Computed values

| Formula | Space group | System | Theory | Remark | Result |
|---|---|---|---|---|---|
| HfO₂(-111) (monoclinic, hydroxylated, 2.3 terminal OH nm⁻² + 2.3 bridging OH nm⁻²) | - | N atom (in C6H17HfN2O; bonded to 2 C and Hf) of the adsorbed product of the step O-Hf(NEtMe)3* + H2O → O-Hf(NEtMe)2(OH)* + HNEtMe (earlier: Hf(NEtMe)4 binds at O-H and loses NEtMe as HNEtMe), adsorbate coverage of 0.76 per nm² | HSE06 ΔSCF on r²SCAN+rVV10 geometries | its lab check passed, but had no case like this; the product may have lower forms | core-level N 1s binding energy (from the vacuum level of the adsorbate-free surface, calibrated to one measured line) 402.68 eV |
| amorphous In-Ga-Zn-O (In:Ga:Zn = 4:1:1) | - | Ga atom (bonded to 5 O at 1.85 to 2.07 Å) (the lower in coupling of 2 such), undefected host, quenched structure no. 2 | r²SCAN | such values missed their lab check; a learned potential made the glass | quadrupole coupling C_Q of ⁷¹Ga -12.1 MHz; field-gradient asymmetry η 0.16 |
| glassy InGaZnO₄ | - | O atom (of a hydroxyl; neighbours Ga at 1.92 Å (which has 5 O), Ga at 2.06 Å (5 O); H at 0.979 Å; 0.98 Å from the defect) at interstitial H (charge -1; as a hydroxyl; nearest metals Ga at 2.4 Å, Ga at 2.6 Å, Zn at 2.9 Å, In at 2.9 Å and Zn at 3.0 Å) | HSE06 ΔSCF on r²SCAN geometries | a learned potential made the glass; it may ionize in a larger cell; metals trap two of the electrons, and in HSE06 such forms are almost never as stable as charge +1; includes a lasting rearrangement of the glass; without the cell's charged background, about 0.2 eV higher per unit of positive charge | core-level O 1s binding-energy shift (relative to its element's mean in the defect-free film) 1.80 eV |
| the reaction Rh(EtCp)(cod)* + O* → Rh(cyclo[CCH2CH2CHCHCH2CH2CH])(EtCp)* + OH* on Rh(211) | - | cod: 1,5-cyclooctadiene | optB88-vdW//rev-vdW-DF2 | this method puts whole depositions too far uphill | reaction energy (each species adsorbed separately) -0.54 eV |
| amorphous Ru₃₇Ta₃₇N₂₆ with one added Au atom | - | initially placed in the largest voids and relaxed, averaged over sites | r²SCAN | this method missed its lab check; a learned potential made the glass; single hops understate the barrier to diffusion | barrier of the easiest single hop 1.60 eV; solution energy at the easiest hop's saddle (against bulk Au) 3.11 eV |
| InMe3 adsorbed on bare TiN(111), ending in Ti | - | coverage 1.08 per nm², reacted: split into InCH3 (on Ti) and 2 × CH3 (on Ti), 2 In-C bonds opened | vdW-DF2 | the same calculation in r2SCAN+rVV10 missed its lab check; the program warned about an electronic state; may include a change of the slab's magnetic state | reactive adsorption energy from the gas (negative if exothermic) -4.88 eV |
| V_O-2H complex in a-GaZnO with Ga:Zn = 1:5 | - | mean value over the sites | DD-PBE0 + transition-state theory with r²SCAN prefactors | a learned potential made the glass; not checked against measurements | log10 of the lowest-barrier hop's rate per second (charge 0, from two H on metals to one H on metal and a hydroxyl, at 100 °C) -12.5; log10 of the lowest-barrier hop's rate per second (charge 0, from two H on metals to one H on metal and a hydroxyl, at 250 °C) -5.2; log10 of the lowest-barrier hop's rate per second (charge 0, from two H on metals to one H on metal and a hydroxyl, at 400 °C) -1.1 |
| bare W(110) | - | reaction MoCl5 → MoCl4* + Cl* at a full inhibitor layer of diethyl sulfide (bound by Et2S → C2H5S* + C2H5*; 2.7 per nm²), 1.48 nm² cell | optB88-vdW//r²SCAN+rVV10 | not checked against measurements; the inhibitors move aside, over an unknown barrier | reaction energy (from the separated reactants to the adsorbed products) -2.69 eV |
| hexagonal GaN | - | germanium substitutional on gallium (GeGa), defect charge +1, conc. 1E20 cm-3, w/o free-carrier scattering, directional avg. | r²SCAN + T-matrix and Boltzmann transport | this method missed its lab check on dopants that give free carriers; the defect's scattering is probably a little low | reduction of the lattice thermal conductivity at 300 K 12 %; added thermal resistivity at 300 K 0.56 m K/kW |
| (21-30)-oriented 180° domain wall in ZnO with the wurtzite structure | - | kinked IDB*, kink spacing 2½ cells, migrating by kink motion, +5% biaxial strain perpendicular to the polar axis | r²SCAN | not checked against measurements | wall energy 122.6 mJ/m²; barrier for the whole wall to move one step 33.9 mJ/m²; change in polarization across the wall 125.0 μC/cm² |
| Ruddlesden-Popper Sr4Ti3O10 with 1 Al for Ti and 1 Nb for Ti in 2 formula units | - | lowest arrangement found, stress-free, space group Cmmm, the ideal Ruddlesden-Popper cell's axes a ≤ b | GGA-PBEsol | not checked against measurements; its symmetry isn't settled | lattice constant a 3.883 Å; lattice constant b 3.883 Å; lattice constant c 28.052 Å; volume per formula unit 211.50 Å³; mean bond angle at the anions that join octahedra 179.0 degrees |
| gaseous Se(OH)(OiPr) | - | name: hydroxo(isopropoxo)selenium | ωB97M-V//ωB97X-D3(BJ) | not checked against measurements | vertical ionization energy 8.70 eV; adiabatic electron affinity 0.73 eV |
| a free-standing (110) film of 7 cation layers cut from zinc blende (F-43m) AlN | - | indexed on a 4.4 × 4.4 × 4.4 Å cell, bare | one-shot HSE06 on r²SCAN+rVV10 orbitals and geometries | not checked against measurements; the k-mesh can miss a band edge | electron affinity (from the bulk band edge, mean of both faces) 2.58 eV |
| cubic HfRh | Pm-3m | relaxed using the r2SCAN functional | HSE | the lattice has imaginary phonons at 295 K in one or more functionals | mean Fermi velocity 7.30 ×10⁵ m/s |
| gas-phase reaction BCl2(NiPr2) → BCl2 + NiPr2 | - | - | PBE0-D3(BJ) | not checked against measurements | bond dissociation enthalpy at 298 K 490.3 kJ/mol; reaction entropy at 298 K and 1 bar 206 J/(mol K) |
| amorphous In-Ga-Zn-O (In:Ga:Zn = 1:1:2) | - | O atom (bonded to 2 Ga and 1 Zn; 2.75 Å from the defect) at interstitial H (charge -1; as H on metal; nearest metals Ga at 1.6 Å, Zn at 2.1 Å, Ga at 2.6 Å, Zn at 2.7 Å and Ga at 3.1 Å) | r²SCAN | not checked against measurements; a learned potential made the glass; usually not the lowest form at this charge; without the cell's charged background, about 0.2 eV higher per unit of positive charge; with the core hole its sign may differ | initial-state O 1s binding-energy shift (relative to its element's mean in the defect-free film) -0.13 eV; initial-state O 1s binding-energy shift (relative to the same atom without the defect) -0.34 eV |